DFT results

- tetragonal Zr4IrCu (No. 97): DFT (r2SCAN) mean Bader effective charge Q_B of Zr 0.85 e, mean Bader effective charge Q_B of Ir -2.26 e, mean Bader effective charge Q_B of Cu -1.15 e
- cubic Ba2FeRhO6 (No. 225): r²SCAN+U mean Bader effective charge Q_B of Ba 1.59 e, mean Bader effective charge Q_B of Fe 1.90 e, mean Bader effective charge Q_B of Rh 1.77 e, mean Bader effective charge Q_B of O -1.14 e
- C3H7N3O3S (P21/c): r²SCAN+rVV10 mean Bader effective charge Q_B of C 0.66 e, mean Bader effective charge Q_B of H 0.27 e, mean Bader effective charge Q_B of O -1.42 e, mean Bader effective charge Q_B of N -0.99 e, mean Bader effective charge Q_B of S 3.36 e
- tetragonal NbMn3Pt12 (No. 123): DFT (r2SCAN) mean Bader effective charge Q_B of Nb 1.75 e, mean Bader effective charge Q_B of Mn 1.12 e, mean Bader effective charge Q_B of Pt -0.43 e
- orthorhombic NdTe3 (No. 63): r²SCAN+rVV10 mean Bader effective charge Q_B of Nd 1.69 e, mean Bader effective charge Q_B of Te -0.56 e
- monoclinic Ba2Ti3Ir4O18 (No. 14): DFT (r2SCAN) mean Bader effective charge Q_B of Ba 1.68 e, mean Bader effective charge Q_B of Ti 2.33 e, mean Bader effective charge Q_B of Ir 2.08 e, mean Bader effective charge Q_B of O -1.04 e
- orthorhombic CoSnAs (No. 31): DFT (r2SCAN) mean Bader effective charge Q_B of Co -0.09 e, mean Bader effective charge Q_B of Sn 0.38 e, mean Bader effective charge Q_B of As -0.29 e
- monoclinic Rb2InTiCl6 (No. 14): r²SCAN+U+rVV10 mean Bader effective charge Q_B of Rb 0.88 e, mean Bader effective charge Q_B of In 0.83 e, mean Bader effective charge Q_B of Ti 1.92 e, mean Bader effective charge Q_B of Cl -0.75 e
- orthorhombic Sc2NiB6 (No. 55): DFT (r2SCAN) mean Bader effective charge Q_B of Sc 1.64 e, mean Bader effective charge Q_B of Ni 0.17 e, mean Bader effective charge Q_B of B -0.58 e
- Ca2Cu7In12 (P-3): DFT (r2SCAN) mean Bader effective charge Q_B of Ca 1.42 e, mean Bader effective charge Q_B of Cu -0.51 e, mean Bader effective charge Q_B of In 0.06 e
- LaFeRuGe2 (I-4m2): DFT (r2SCAN) mean Bader effective charge Q_B of La 1.51 e, mean Bader effective charge Q_B of Fe 0.30 e, mean Bader effective charge Q_B of Ru -0.63 e, mean Bader effective charge Q_B of Ge -0.59 e
- Cs3Rb2NaBr6 (C2/m): r²SCAN+rVV10 mean Bader effective charge Q_B of Cs 0.83 e, mean Bader effective charge Q_B of Rb 0.83 e, mean Bader effective charge Q_B of Na 0.89 e, mean Bader effective charge Q_B of Br -0.84 e
- tetragonal Ni5AlTe2 (No. 139): r²SCAN+rVV10 mean Bader effective charge Q_B of Ni -0.40 e, mean Bader effective charge Q_B of Al 2.04 e, mean Bader effective charge Q_B of Te -0.03 e
- hexagonal Zr5Au3B (No. 193): DFT (r2SCAN) mean Bader effective charge Q_B of Zr 1.51 e, mean Bader effective charge Q_B of Au -1.92 e, mean Bader effective charge Q_B of B -1.82 e
- orthorhombic Mg14NbSn (No. 38): DFT (r2SCAN) mean Bader effective charge Q_B of Mg 0.53 e, mean Bader effective charge Q_B of Nb -4.07 e, mean Bader effective charge Q_B of Sn -2.42 e
- Mg2GaAl (P4/mmm): DFT (r2SCAN) mean Bader effective charge Q_B of Mg 1.50 e, mean Bader effective charge Q_B of Ga -1.75 e, mean Bader effective charge Q_B of Al -1.25 e
- triclinic C8H16LiNO (No. 2): r²SCAN+rVV10 mean Bader effective charge Q_B of Li 0.88 e, mean Bader effective charge Q_B of C 0.15 e, mean Bader effective charge Q_B of O -1.16 e, mean Bader effective charge Q_B of N -1.12 e, mean Bader effective charge Q_B of H 0.01 e
- Ba3Mg7In4 (C2/m): DFT (r2SCAN) mean Bader effective charge Q_B of Ba 1.11 e, mean Bader effective charge Q_B of Mg 0.94 e, mean Bader effective charge Q_B of In -2.48 e
- monoclinic Fe7Ti3O15 (No. 9): r²SCAN+U mean Bader effective charge Q_B of Fe 1.74 e, mean Bader effective charge Q_B of Ti 2.36 e, mean Bader effective charge Q_B of O -1.28 e
- tetragonal La2Pt3AuSb4 (No. 115): DFT (r2SCAN) mean Bader effective charge Q_B of La 1.65 e, mean Bader effective charge Q_B of Pt -1.16 e, mean Bader effective charge Q_B of Au -0.79 e, mean Bader effective charge Q_B of Sb 0.25 e
- PrPm3Sm2N6 (C2/m): DFT (r2SCAN) mean Bader effective charge Q_B of Pr 1.84 e, mean Bader effective charge Q_B of Pm 1.85 e, mean Bader effective charge Q_B of Sm 1.86 e, mean Bader effective charge Q_B of N -1.85 e
- tetragonal Ca2Ir3PdGa4 (No. 115): DFT (r2SCAN) mean Bader effective charge Q_B of Ca 1.46 e, mean Bader effective charge Q_B of Ir -1.37 e, mean Bader effective charge Q_B of Pd -0.60 e, mean Bader effective charge Q_B of Ga 0.45 e
- Pr2WC2 (P42/mnm): DFT (r2SCAN) mean Bader effective charge Q_B of Pr 1.30 e, mean Bader effective charge Q_B of W 0.90 e, mean Bader effective charge Q_B of C -1.75 e
- tetragonal VFe2Ni (No. 123): DFT (r2SCAN) mean Bader effective charge Q_B of V 0.96 e, mean Bader effective charge Q_B of Fe -0.14 e, mean Bader effective charge Q_B of Ni -0.68 e
- orthorhombic Ba(O2)3 (No. 61): DFT (r2SCAN) mean Bader effective charge Q_B of Ba 1.68 e, mean Bader effective charge Q_B of O -0.28 e
- tetragonal La2RhAgBi4 (No. 115): r²SCAN+rVV10 mean Bader effective charge Q_B of La 1.48 e, mean Bader effective charge Q_B of Rh -0.77 e, mean Bader effective charge Q_B of Ag -0.29 e, mean Bader effective charge Q_B of Bi -0.47 e
- cubic V6CrCo (No. 200): DFT (r2SCAN) mean Bader effective charge Q_B of V 0.42 e, mean Bader effective charge Q_B of Cr -0.91 e, mean Bader effective charge Q_B of Co -1.59 e
- orthorhombic Y3O4Cl (No. 63): DFT (r2SCAN) mean Bader effective charge Q_B of Y 2.21 e, mean Bader effective charge Q_B of O -1.44 e, mean Bader effective charge Q_B of Cl -0.85 e
- Bi2Ir2O7 pyrochlore: DFT (r2SCAN) mean Bader effective charge Q_B of Bi 2.00 e, mean Bader effective charge Q_B of Ir 1.77 e, mean Bader effective charge Q_B of O -1.07 e
- orthorhombic La2NiTiS5 (No. 36): DFT (r2SCAN) mean Bader effective charge Q_B of La 1.87 e, mean Bader effective charge Q_B of Ni 0.36 e, mean Bader effective charge Q_B of Ti 1.70 e, mean Bader effective charge Q_B of S -1.16 e
- Sc4RhAg3 (P4/mmm): DFT (r2SCAN) mean Bader effective charge Q_B of Sc 1.55 e, mean Bader effective charge Q_B of Rh -1.83 e, mean Bader effective charge Q_B of Ag -1.46 e
- monoclinic SrReO4Cl (No. 12): DFT (r2SCAN) mean Bader effective charge Q_B of Sr 1.69 e, mean Bader effective charge Q_B of Re 2.97 e, mean Bader effective charge Q_B of O -0.97 e, mean Bader effective charge Q_B of Cl -0.80 e